Calculated properties

SbAlSe3 [R3m]
functional: DFT (LDA)
lowest zone-centre optic mode frequency (negative when imaginary): 58.40 cm^-1

Ag2ZnGeSeTe3 [Cm], fixed Ag2CdGeSeTe3 cell
functional: hybrid DFT (HSE06)
remark: doubtful
calculated energy gap: 0.29 eV

Sc2S [P63mc]
functional: TASK
calculated energy gap: 0.00 eV

MgGe5 [P-62m]
functional: hybrid DFT (HSE06)
DOS within ~0.2 eV of EF: 0.407 states/eV per atom